DFT results

Formula, Space group, Case, Functional, Result
AgHgMgSn, No. 216, -, PET-OMAD-S (machine-learned potential), wavenumber of the lowest-lying optical phonon at the Brillouin zone centre (negative if imaginary) 63.44 1/cm
MoS2Se2W, No. 156, -4.5% equibiaxial strain in (0001), PBE+D3(BJ), wavenumber of the lowest-lying optical phonon at the Brillouin zone centre (negative if imaginary) 33.83 1/cm; one-third of the trace of the high-frequency dielectric tensor 13.37; long-wavelength refractive index n_∞ averaged over polarisation directions 3.656
TiAl2, Cmmm, "+2.4% uniaxial strain along [100], other dimensions held", PBE, wavenumber of the lowest-lying optical phonon at the Brillouin zone centre (negative if imaginary) 197.5 1/cm
Cd2LiRu, No. 225, -, PBE, wavenumber of the lowest-lying optical phonon at the Brillouin zone centre (negative if imaginary) 129.3 1/cm
Zn5S2Se2Te, I4mm, -, PET-MAD-S 1.6 (machine-learned potential), wavenumber of the lowest-lying optical phonon at the Brillouin zone centre (negative if imaginary) -39.34 1/cm
zincblende mercury selenide, -, +4.5% equibiaxial strain in (001), vdW-DF-cx, wavenumber of the lowest-lying optical phonon at the Brillouin zone centre (negative if imaginary) 103.8 1/cm
GeSiO4, Cmmm, +1.5% uniaxial strain along [100], PBE, wavenumber of the lowest-lying optical phonon at the Brillouin zone centre (negative if imaginary) 187.2 1/cm; one-third of the trace of the high-frequency dielectric tensor 3.957
Li3PS2Se2, No. 42, -, PBE, wavenumber of the lowest-lying optical phonon at the Brillouin zone centre (negative if imaginary) 59.94 1/cm; one-third of the trace of the high-frequency dielectric tensor 4.832
CuNi5Sn6, No. 164, -, PET-OMat-S (machine-learned potential), wavenumber of the lowest-lying optical phonon at the Brillouin zone centre (negative if imaginary) 54.82 1/cm
Sb2Te3, R-3m, -2% biaxial strain in the (0001) plane, PBE+D3(BJ), wavenumber of the lowest-lying optical phonon at the Brillouin zone centre (negative if imaginary) 51.82 1/cm
hexagonal diamond Si, P63/mmc, +4.5% biaxial strain in the (0001) plane, rSCAN, wavenumber of the lowest-lying optical phonon at the Brillouin zone centre (negative if imaginary) 109.8 1/cm
SiGe, Pm, -3% uniaxial strain along [001], MACE-MPA-0 (machine-learned potential), wavenumber of the lowest-lying optical phonon at the Brillouin zone centre (negative if imaginary) 78.19 1/cm